Computed values

When NbVO₄ (P2₁/m) (+6.75% shear strain between [001] and [100]) is calculated with DFT (LDA), the density of states N(E) averaged over approximately E_F ± 0.4 eV is 0.418 states/eV per atom, the spin polarisation near the Fermi level is 51.26 % and the largest atomic spin magnetic moment is 1.112 μB.
When Mg₂Pb₂SSe₃ (P3m1) is calculated with DFT-PBEsol, the electron band mass is 0.42 mₑ.
We ran DFT-PBEsol on Nb₃MnSi₂Sn₂ (P6̄m2) and found that its average volume per atom is 18 Å^3/atom.
When MnFe4 (C2/m) is calculated with DFT-r2SCAN, the density of states N(E) averaged over approximately E_F ± 0.2 eV is 1.062 states/eV per atom, the spin polarisation near the Fermi level is -1.71 % and the largest atomic spin magnetic moment is 2.852 μB.
When FeSbP (Pmn2₁) (on the lattice of RuSbP) is calculated with rSCAN, the density of states N(E) averaged over approximately E_F ± 0.2 eV is 0.251 states/eV per atom.
We ran rev-vdW-DF2 on BNH5Cl (Cmc21) and found that its computed smallest direct gap is 5.840 eV.
When Cu3Au-type Ir₃Hf (at 2 GPa) is calculated with HISS+SOC, the elastic stiffness coefficient c44 is 258.2 GPa, the ν (Hill average) is 0.246, the longitudinal wave speed c_L in a polycrystal is 5.348 km/s, the v_t (polycrystal) is 3.103 km/s and the Θ_D (elastic) is 416.0 K.
When RuCrMoB₂ (Pnnm) is calculated with DFT-PBE, the largest atomic spin magnetic moment is 0.000 μB.
We ran DFT-r2SCAN on Sc₂Ca₃O₆ (I4/mmm) and found that its electron band mass is 1.50 mₑ.
We ran DFT-PBEsol on Mo₃V₅ (P4/mmm) and found that its density of states N(E) averaged over approximately E_F ± 0.2 eV is 1.018 states/eV per atom.
We ran MS1 on Mg₂Cu₄SiGeS₈ (Amm2) and found that its electron band mass is 0.32 mₑ.
When Ag₇Cu₂ (P3̄1m) (at 6 GPa) is calculated with HSE03, the computed band gap is 0.0 eV.